DFT results

At the PBEsol on HSE06 geometries level, a Cd_Si center in Si-I (charge -1, spin 1/2, about Cs symmetry, nucleus: Si with 4 Si at 2.34 to 2.36 Å, 6.12 Å from the atom with the most spin) (remark: sensitive to the k-mesh) shows an atomic spin population (Voronoi partitioning) of 0.019 electrons.
At the DFT (r2SCAN) level, interstitial Cl in amorphous In-Ga-Zn oxide (In:Ga:Zn = 2:1:2) (charge -1, as a chloride ion, with Cl bonded to Zn at 2.57 Å, In at 2.58 Å) (remark: a learned potential made the glass) shows a highest harmonic wavenumber of the defect with the host atoms frozen of 232 cm-1 and a Bader charge on that Cl atom of -0.70 e.